Computed values

PBEsol+D3 gives a neutral missing phosphorus atom (v_P) (site 2 of 3) in Li3AgBe4P4 in I4mm, tetragonal (24 atoms/cell) (remark: doubtful) a total spin moment ms of the cell of 0.000 Bohr magnetons and a largest atomic spin magnetic moment of 0.000 Bohr magnetons.
PBE predicts that a neutral missing indium atom (v_In) in ordered CuIn0.5Al0.5Se2 in P-3m1, trigonal (32 atoms/cell) (remark: doubtful) has a total spin moment ms of the cell of 0.003 Bohr magnetons and a largest atomic spin magnetic moment of 0.000 Bohr magnetons.